Computed values

uncovered (111) face of copper, surface Cu atom (bonded to 9 Cu, and to N of the adsorbate; 0.1 Å above the adsorbate-free surface's top heavy atom) beside intact adsorbed NH3, coverage 1.14 per nm²
functional: r2SCAN+rVV10
shortest Cu–Cu bond length: 2.55 Å
length of the longest copper–copper bond: 2.59 Å
r(Cu_surf–N_ads): 2.08 Å